First-principles data

Q: What does r2SCAN+rVV10 give for CmPoCl (Pnma)?
A: The energy of formation is -1.85 eV/atom.

Q: What does r2SCAN meta-GGA give for BaCaCu2Zn2 (P-3m1)?
A: The width of hyperbolic range is 0.00 eV and the mean interband ε2 from 800 to 2500 nm is 33.

Q: What does r2SCAN+U give for MgCo$_{2}$(PO$_{4}$)$_{2}$F$_{2}$ (P$\bar{1}$, triclinic)?
A: The electron density of states mass is 24 m_e, the effective density of conduction states at 300 K is 3e+21 per cm³, the distance to the next conduction band of its spin is 0.08 eV, the hole mass is 5.9 m_e, the hole density of states mass is 8.7 m_e and the effective density of valence states at 300 K is 6.4e+20 per cm³.

Task: estimate the r2SCAN meta-GGA result for TaNb2Au (P4mm).
Answer: volume 17.8 Å³/atom

Task: estimate the r2SCAN meta-GGA result for VIr3In2 (P4/mmm).
Answer: calculated band gap with spin-orbit coupling 0.00 eV

Task: estimate the r2SCAN+rVV10 result for Sr$_{10}$Bi$_{4}$O$_{3}$ (I4/mmm, tetragonal).
Answer: colour CIELAB (L*) 55, colour CIELAB (a*) -5, colour CIELAB (b*) -13 and colour CIELAB (C*) 14

Q: What does r2SCAN+rVV10 give for C$_{13}$H$_{11}$Cl$_{2}$NO$_{2}$S (P$\bar{1}$, triclinic)?
A: The shear modulus is 5.4 GPa, the Young's modulus is 14.2 GPa, the Poisson ratio is 0.30, the density is 1.65 g/cm³, the hydrostatic bulk modulus is 11.5 GPa and the universal anisotropy index is 2.6.

Task: estimate the r2SCAN+rVV10 result for C$_{15}$H$_{10}$ClFO$_{3}$S (P$\bar{1}$, triclinic).
Answer: distance to the next valence band 0.10 eV

Q: What does r2SCAN+U give for RbCeSn$_{2}$Cl$_{8}$ (C2/m, monoclinic)?
A: The sizes of spin moments (with spin-orbit coupling, Ce) is 0.98 μB and the net spin moment (with spin-orbit coupling) is 0.99 μB per formula unit.

Task: estimate the r2SCAN meta-GGA result for Sc2HfN3 (P-3m1) (remark: metallic, and in good metals electrons carry most of the heat).
Answer: electronic thermal conductivity by Wiedemann Franz at 300 K 55 W/(m K), bulk over shear modulus 1.29, longitudinal sound speed 7.94 km/s, transverse sound speed 4.91 km/s, mean sound speed 5.41 km/s, Debye temperature 715 K and minimum lattice thermal conductivity 1.9 W/(m K)

Task: estimate the r2SCAN+rVV10 result for Cs$_{2}$KPaS$_{4}$ (P2/m, monoclinic).
Answer: mean Bader charge (Cs) 0.79 e, mean Bader charge (K) 0.80 e, mean Bader charge (Pa) 2.35 e and mean Bader charge (S) -1.18 e

Task: estimate the r2SCAN+rVV10 result for Rb$_{2}$HfS$_{3}$ (Cmcm, orthorhombic).
Answer: cohesive energy with spin-orbit coupling 4.59 eV/atom

Q: What does r2SCAN+rVV10 give for Tl3Mg2UTe6 (C2/m, no. 12)?
A: The distance to the next valence band of its spin is 0.18 eV.

Q: What does r2SCAN meta-GGA give for Y$_{3}$Os$_{4}$Si$_{12}$ (Cmce, orthorhombic)?
A: The electrons per atom (filled shells, Y 4d) is 2.2, the band centre from the Fermi level (filled shells, Y 4d) is -3.89 eV, the electrons per atom (filled shells, Os 5d) is 7.3, the band centre from the Fermi level (filled shells, Os 5d) is -3.59 eV, the electrons per atom (filled shells, Si 3p) is 2.7 and the band centre from the Fermi level (filled shells, Si 3p) is -4.87 eV.

Task: estimate the r2SCAN meta-GGA result for Sc$_{2}$AlB$_{2}$ (Cmmm, orthorhombic).
Answer: electrons per atom (filled shells, Sc 3d) 1.9, band centre from the Fermi level (filled shells, Sc 3d) -2.09 eV, electrons per atom (filled shells, Al 3p) 2.3, band centre from the Fermi level (filled shells, Al 3p) -2.56 eV, electrons per atom (filled shells, B 2p) 2.6 and band centre from the Fermi level (filled shells, B 2p) -3.37 eV

Task: estimate the r2SCAN meta-GGA result for CoRhTe$_{6}$ (R$\bar{3}$, rhombohedral).
Answer: states at the Fermi level per eV per atom of its element (Co 3d) 0.41, states at the Fermi level per eV per atom of its element (Rh 4d) 0.28, states at the Fermi level per eV per atom of its element (Te 5s) 0.025 and states at the Fermi level per eV per atom of its element (Te 5p) 0.34

Task: estimate the r2SCAN meta-GGA result for Sc$_{3}$RhInGa$_{2}$Ge$_{2}$ (Amm2, orthorhombic).
Answer: interband ε2 (0.5 eV) 24, interband ε2 (0.75 eV) 8.8, interband ε2 (1 eV) 18, interband ε2 (1.25 eV) 20, interband ε2 (1.5 eV) 22 and interband ε2 (2 eV) 20

Q: What does r2SCAN meta-GGA give for Ra(XeF$_{2}$)$_{5}$(AsF$_{6}$)$_{2}$ (Fmmm, orthorhombic)?
A: The mean Bader charge (Ra) is 1.85 e, the mean Bader charge (As) is 3.27 e, the mean Bader charge (Xe) is 1.26 e and the mean Bader charge (F) is -0.67 e.

Task: estimate the r2SCAN+rVV10 result for KTlGeSeS2 (P-1).
Answer: band centre from the valence band top (filled shells, Ge 4s) -9.79 eV, electrons per atom (filled shells, Ge 4p) 2.2, electrons per atom (filled shells, Se 4p) 4.7, band centre from the valence band top (filled shells, Se 4p) -1.61 eV, electrons per atom (filled shells, S 3p) 4.6 and band centre from the valence band top (filled shells, S 3p) -2.29 eV

Q: What does r2SCAN meta-GGA give for Al (I4/mmm, tetragonal)?
A: The absorption of a small sphere in water (400 to 700 nm) is 1.7 μm²/μm³ and the absorption of a small sphere in water (700 to 1350 nm) is 0.59 μm²/μm³.

Q: What does r2SCAN+rVV10 give for Ba2ScSb2 (Ibam)?
A: The energy of formation is -1.17 eV/atom.

Task: estimate the r2SCAN meta-GGA result for BaAuIn$_{2}$Sn (I4mm, tetragonal).
Answer: states at Fermi level with spin-orbit coupling 0.33 per eV per atom

Task: estimate the r2SCAN meta-GGA result for Sm$_{3}$MgAlS$_{7}$ (P6$_{3}$, hexagonal).
Answer: electron density of states mass 3.9 m_e, effective density of conduction states at 300 K 2e+20 per cm³, distance to the next conduction band 0.00 eV, hole mass 1.1 m_e, hole density of states mass 1.6 m_e and effective density of valence states at 300 K 5.1e+19 per cm³

Q: What does r2SCAN meta-GGA give for NaSc4F12 (I4/mmm, no. 139)?
A: The resistivity times mean free path along worst axis is 235 ×10⁻¹⁶ Ω m² and the spin polarisation of current is 100 %.

Q: What does r2SCAN meta-GGA give for La$_{2}$Ag$_{2}$In (P4/mbm, tetragonal)?
A: The electrons per atom (filled shells, In 5s) is 1.3, the band centre from the Fermi level (filled shells, In 5s) is -5.29 eV, the electrons per atom (filled shells, In 5p) is 2.3 and the band centre from the Fermi level (filled shells, In 5p) is -1.51 eV.

Task: estimate the r2SCAN meta-GGA result for Y6Mg5Ag (Cmmm).
Answer: plasma frequency 2.85 eV, rms Fermi velocity 2.90 ×10⁵ m/s, resistivity times mean free path 19.2 ×10⁻¹⁶ Ω m², lowest plasma frequency 2.69 eV, highest plasma frequency 2.97 eV and resistivity times mean free path along best axis 17.5 ×10⁻¹⁶ Ω m²

Q: What does r2SCAN meta-GGA give for Zr$_{5}$Sb$_{3}$O (P6$_{3}$/mcm, hexagonal)?
A: The bulk modulus is 132 GPa.

Task: estimate the r2SCAN+rVV10 result for NaAgSn$_{2}$Br$_{6}$ (R3, rhombohedral).
Answer: volume 31.7 Å³/atom

Q: What does r2SCAN meta-GGA give for Sr$_{3}$TiGe$_{2}$O$_{9}$ (P$\bar{3}$m1, trigonal)?
A: The electron mass (in the ab plane) is 0.82 m_e and the electron mass (along c) is 1.1 m_e.

Task: estimate the r2SCAN+rVV10 result for Rb$_{2}$TlNpBr$_{6}$ (P2$_{1}$/c, monoclinic).
Answer: energy above hull 44 meV/atom, cohesive energy 3.55 eV/atom, density 4.81 g/cm³ and formation energy with spin-orbit coupling -1.721 eV/atom

Q: What does r2SCAN meta-GGA give for La2RhCu3Sn4 (P-4m2)?
A: The width of hyperbolic range is 0.00 eV and the mean interband ε2 from 800 to 2500 nm is 32.

Task: estimate the r2SCAN+rVV10 result for InVTe$_{3}$ (P2$_{1}$/m, monoclinic).
Answer: quadrupole coupling size (V) 4.53 MHz and highest NQR line (V) 0.966 MHz